First-principles data

## W$_{2}$VMoS$_{2}$Te$_{5}$Se in P1, triclinic
PBEsol+DMFT results
computed band gap: 0.0 eV

## perovskite InCrO$_{3}$, (100) surface plane, 10.7 Å thick film
HISS results
remark: not the ground state
computed band gap: 3.3 eV

## Mg$_{3}$Pd, (11$\bar{2}$0) thin film, roughly 12 angstroms thick
PBEsol results
computed band gap: 0.0 eV

## CaSb2O4 in C2/m
rVV10 results
computed band gap: 2.6 eV

## ZrPd$_{5}$Ag$_{2}$ in I4/mmm, tetragonal, (100) surface plane, 6.0 Å thick film
EV93 results
computed band gap: 0.0 eV

## ordered Mg$_{0.25}$Cd$_{0.5}$Zn$_{0.25}$S in P$\bar{4}$2m, tetragonal
HSE06 results
computed band gap: 2.8 eV

## FrPbCO$_{3}$F in P$\bar{6}$m2, hexagonal
HSE06 results
computed band gap: 4.6 eV

## Cu$_{8}$Au in Immm, orthorhombic
PBEsol results
computed band gap: 0.0 eV

## Cs2Li2TiTe4 in P2
DD-RSH-CAM results
computed band gap: 2.4 eV

## RuRhPtAl3 in Amm2
PBEsol+DMFT results
computed band gap: 0.0 eV

## ordered MnAs$_{0.5}$Sb$_{0.5}$ in P$\bar{6}$m2, hexagonal, (11$\bar{2}$0) surface plane, 3.7 Å thick film
PBEsol+SOC results
computed band gap: 0.0 eV

## ordered Ga$_{0.4}$Al$_{0.6}$As in Cm, monoclinic
HSE03 results
computed band gap: 1.9 eV

## SnPo in F$\bar{4}$3m, cubic, (110) surface plane, 10.2 Å thick film
LDA results
computed band gap: 0.6 eV

## MgZrRuRh in F$\bar{4}$3m, cubic, (110) surface plane, 8.9 Å thick film
HSE03 results
computed band gap: 0.0 eV

## ThIrSi$_{3}$ in I4mm, tetragonal
HSEsol results
computed band gap: 0.0 eV
measured: band gap 0 eV (tI10, a metal, no gap)

## Cs$_{2}$CuMnI$_{5}$Cl in Fmm2, orthorhombic
M06-SX results
computed band gap: 0.6 eV

## Fe$_{4}$Pt$_{3}$Pd$_{2}$ in C2/m, monoclinic, (001) surface plane, 7.7 Å thick film
HSE12s results
computed band gap: 0.0 eV

## BaAu$_{2}$ in I4$_{1}$/amd, tetragonal
PBEsol results
computed band gap: 0.0 eV

## Cu$_{2}$PSe$_{4}$ in I$\bar{4}$2m, tetragonal, (101) surface plane, 14.5 Å thick film
HSE06 results
computed band gap: 0.0 eV

## ScTiPt in P$\bar{6}$2m, hexagonal
r2SCAN+D3(BJ) results
computed band gap: 0.0 eV

## SrMgAl$_{4}$ in P6/mmm, hexagonal, (10$\bar{1}$0) surface plane, 16.1 Å thick film
HSEsol results
computed band gap: 0.0 eV

## gallium arsenate in C222$_{1}$, orthorhombic, (110) surface plane, 5.0 Å thick film
HSE12s results
computed band gap: 5.9 eV

## Ti$_{3}$WAl$_{2}$C$_{2}$ in P3m1, trigonal, (11$\bar{2}$0) surface plane, 4.5 Å thick film
r2SCAN+SOC results
computed band gap: 0.0 eV

## GaAl$_{2}$P$_{3}$ in P31m, trigonal
HSEsol results
computed band gap: 2.3 eV